Compound; System; Functional; Remark; q (stable for all E_F in the 4H-SiC gap) [e]
a Si dangling bond (backed by three C) with B in place of the Si near the interface of nitrided SiO2 on the polar faces of 4H-SiC; 0.7 Å into the 4H-SiC from interface 1, the Si face, (0001), of 4H-SiC against nitrided SiO2; HISS; "one site in one model; shallow levels aren't counted"; 0.00